Simulation summary

With one-shot HSE06 on r2SCAN+rVV10 orbitals and geometries, we obtain for a free-standing (100) film of 6 cation layers cut from cubic (fluorite, Fm-3m) CeO2 (at -2% biaxial strain, bare) (remark: not checked against measurements; one-shot gaps come out too wide in this compound; the k-mesh can miss a band edge) an electron affinity (mean of both faces) of 3.66 eV and a calculated band gap (counting any surface states) of 4.28 eV.

With transition-state theory on RPBE with PBEsol's prefactor, we obtain for a single platinum adatom at an A-type step, with its square microfacet, on Rh(111) (remark: the same calculation in r2SCAN+rVV10 missed its lab check on barriers) a rate per path of hopping on the terrace (25 °C) of 2e+09 s⁻¹, a rate per path of hopping on the terrace (100 °C) of 7.5e+09 s⁻¹ and a rate per path of hopping on the terrace (250 °C) of 3.4e+10 s⁻¹.

Calculations on Cu substituting for Si in 3C-carborundum in F4̄3m (3C polytype, charge +1, spin 1, about C3v symmetry, nucleus: C with 3 Si at 1.89 Å and 1 Cu at 2.03 Å, 2.03 Å from the atom with the most spin) with r2SCAN on HSE06 geometries (remark: in a test radical the isotropic part was over 25% off the all-electron value) yield an isotropic ¹³C hyperfine coupling a of 5.12 MHz and an axial ¹³C hyperfine coupling b (A∥ = a + 2b) of -0.35 MHz.

Calculations on Zr diffusion via vacancies in Ta₂AlC in P6₃/mmc (from substitutional Zr on the Al sublattice plus an Al vacancy, the most stable pair having Zr on an Ta site) with PBEsol on r2SCAN geometries (remark: not checked against measurements; the host rearranges differently round the pair and the lone vacancy) yield a solute-vacancy binding energy (positive if they attract) of 0.14 eV.

With r²SCAN, we obtain for an O atom (bonded to 3 In and 1 Zn; to 4 In without the defect; 3.36 Å from the defect) at interstitial H (charge -1; as a hydroxyl; nearest metals In at 2.6 Å, In at 2.7 Å, In at 2.7 Å, In at 3.0 Å and In at 3.1 Å) in amorphous In-Zn oxide (In:Zn = 5:1) (remark: not checked against measurements; a learned potential made the glass; it may ionize in a larger cell; metals trap two of the electrons, and in HSE06 such forms are almost never as stable as charge +1; includes a lasting rearrangement of the glass; without the cell's charged background, about 0.2 eV higher per unit of positive charge; with the core hole its sign may differ) an initial-state O 1s binding-energy shift (relative to its element's mean in the defect-free film) of 0.30 eV and an initial-state O 1s binding-energy shift (relative to the same atom without the defect) of 0.41 eV.

Calculations on the B-Ga pair (B_Al–Ga_Al) in wurtzite aluminium nitride in P6₃mc (charge +1, spin 1/2, about C1 symmetry, nucleus: N with 4 Al at 1.87 to 1.90 Å, 2.9 Å from the atom with the most spin, the lower in isotropic coupling's size of 2 such) with DD-PBE0 on HSE06 geometries yield an isotropic ¹⁴N hyperfine coupling a of 3.57 MHz, an axial ¹⁴N hyperfine coupling b (A∥ = a + 2b) of 2.24 MHz, a quadrupole coupling eQVzz/h of ¹⁴N of 0.10 MHz and a net spin on the atom (in its Voronoi cell) of 0.038 electrons.

Calculations on the reaction SiCl* → Cl* + Si* on Ni-terminated δ-Ni2Si(100) (axes b < a < c) precovered with 15.3 Si per nm² (1.05 nm² surface supercell) with optB88-vdW//rev-vdW-DF2 (remark: not checked against measurements; the surface itself rearranges) yield a reaction energy (each species adsorbed separately) of -0.01 eV.

Calculations on Au on Zr's site in monoclinic ZrO2 in P21/c (net spin 0 μB at charge +1 and 1 μB at charge 0) with r²SCAN (remark: one charge is never the lowest (negative U); one vibration describes it poorly; such values missed their lab check) yield an effective phonon energy (charge +1, along the +1/0 configuration coordinate) of 80 meV, a Huang Rhys factor (charge 0, from the geometry of charge +1) of 88 and an effective phonon energy (charge 0, along the +1/0 configuration coordinate) of 29 meV.

With rev-vdW-DF2 with HSE06 band edges, we obtain for Sr substituting for Pb in ordered PbZr₀.₅Ti₀.₅O₃ in R3m (Wyckoff site 3a, coordination number 9 with O ligands, mean distance 2.77 Å, each chemical potential equal to the energy per atom of the pure element) (remark: a lower state may be missing; not checked against measurements) a formation energy with Fermi level in mid gap of -4.23 eV and a most stable charge with Fermi level in mid gap of 0.00 e.

With r2SCAN ΔSCF on r2SCAN+rVV10 geometries, we obtain for an N atom (in C6H18N3Ti; bonded to 2 C and Ti; one of 2 alike) of the adsorbed product of the step Ti(NMe2)4 → Ti(NMe2)3* + NMe2* on bare Co(0001) slab (adsorbate coverage of 1.19 per nm²) (remark: not checked against measurements; the product may have lower forms; the hole is probably overscreened in this small cell) a core-level N 1s binding-energy shift (relative to N bonded to 2 C and Ti in gaseous Ti(NMe2)4, after adding the adsorbate-free surface's work function) of 0.03 eV and a final-state (screening) part of the N 1s shift (relative to N bonded to 2 C and Ti in gaseous Ti(NMe2)4, after adding the adsorbate-free surface's work function) of -1.91 eV.

Calculations on the Ga-N pair (Ga_As–N_As) in zincblende gallium monoarsenide (charge -1, spin 1/2, about C1 symmetry, nucleus: Ga with 1 Ga at 2.45 Å and 3 As at 2.47 to 2.50 Å, 2.45 Å from the atom with the most spin) with HSE06 (remark: the isotropic part lacks core polarization) yield an isotropic ⁶⁹Ga hyperfine coupling a of 239 MHz and an axial ⁶⁹Ga hyperfine coupling b (A∥ = a + 2b) of 20.0 MHz.

With r²SCAN, we obtain for a Ga atom (neighbours O at 1.90, 1.90, 1.95 and 2.05 Å; H at 1.66 Å; nearest metal Ga at 2.86 Å; 1.66 Å from the defect) at an O vacancy holding two H (charge 0; as two H on metals; the missing O was bonded to 3 Ga; nearest metals Ga at 2.0 Å, Ga at 2.1 Å, Ga at 2.5 Å, Ga at 3.4 Å and In at 3.5 Å) in amorphous In-Ga mixed oxide with a molar In-to-Ga ratio of 1:5 (remark: not checked against measurements; a learned potential made the glass; with the core hole its sign may differ) an initial-state Ga 1s binding-energy shift (relative to its element's mean in the defect-free film) of -0.07 eV and an initial-state Ga 1s binding-energy shift (relative to the same atom without the defect) of -0.12 eV.